Simulation summary

Mn$_{3}$Ir [I4/mmm]; DFT-PBEsol (remark: doubtful); total magnetic moment per atom: 0.32 Bohr magnetons per atom
Cu3Co4Ag [Cm], on the lattice of Ir3Co4Ag; DFT-PBEsol; total magnetic moment per atom: 0.84 Bohr magnetons per atom
Co$_{2}$PtCu$_{4}$ [Imm2], in the Co$_{2}$PtNi$_{4}$ lattice; DFT-r2SCAN; total magnetic moment per atom: 0.59 Bohr magnetons per atom
RuCrIr6 [P4/mmm]; DFT-PBEsol (remark: not the ground state); total magnetic moment per atom: 0.00 Bohr magnetons per atom
NiPtBi$_{2}$O$_{8}$ [P2/m]; optPBE-vdW; total magnetic moment per atom: 0.11 Bohr magnetons per atom
CrRh$_{4}$NiAl$_{2}$ [P4/mmm]; TASK; total magnetic moment per atom: 0.64 Bohr magnetons per atom
HfVO$_{4}$ [I$\bar{4}$m2]; PBEsol+SOC; total magnetic moment per atom: 0.17 Bohr magnetons per atom
FeCo$_{4}$Pt$_{6}$Rh [Pmm2]; DFT-HSE06; total magnetic moment per atom: 1.34 Bohr magnetons per atom